Compound & Case & Functional & Remark & Energy of the crystal that it was cut from relative to the bulk monoclinic (P21/c) phase [meV per cation] \\
\hline
t-HfO2 (110) slab in vacuum (P42/nmc, 6 cation layers) & indexed on a 3.6 × 3.6 × 5.2 Å cell, with 1 × (O replaced by NH) on each face per 26 Å² cell & one-shot HSE06 on r2SCAN+rVV10 orbitals and geometries & not checked against measurements & 155.5 \\